First-principles data

When Cd4SiGeO8 (space group F-43m) (on the lattice of Zn4SiGeO8) is calculated with PBEsol (remark: without LO-TO splitting), the ω_max(Γ) is 1002 cm^-1. When V2Fe (space group C2/c) (fixed Mn2Fe cell) is calculated with PBEsol, the DOS near EF (about ±0.2 eV) is 1.301 states/eV per atom.